Calculated properties

According to HSE12s, the (110) orthorhombic AgBaSe$_{3}$Y surface (Cmcm) (4.0 Å thick film) has an ionisation energy of 5.10 eV.
At the GGA-PBEsol level, the (110) monoclinic Ca$_{2}$Cr$_{3}$O$_{8}$ surface (C2/m) (5.1 Å thick film) shows a work function φ of 4.53 eV.